compound; system; theory; remark; result
clean Si-Co-Si trilayer-terminated CoSi2(111); "I atom (in I2Si; bonded to Si) of reacted SiI4 (split into I2Si (on Co and Si) and 2 × I (on Co and Si)), coverage 0.91 × 10¹⁴ cm⁻²"; RPBE ΔSCF on r2SCAN+rVV10 geometries; "its lab check passed, but had no case like this; other products may be lower"; binding energy of the I 3d5/2 photoemission line (zero at the Fermi level, calibrated using one measured line) 619.78 eV
bare monoclinic HfO2(-111); I atom (bonded to 2 Hf of the surface) of reacted SiI4 (split into I3Si (on Hf and O) and I (on Hf)), coverage 0.76 per nm²; PBEsol ΔSCF on r2SCAN+rVV10 geometries; "its lab check passed, but had no case like this; other products may be lower"; I 3d5/2 core-level binding energy (CLBE, from the surface's pre-adsorption vacuum level, aligned to one measured peak) 624.04 eV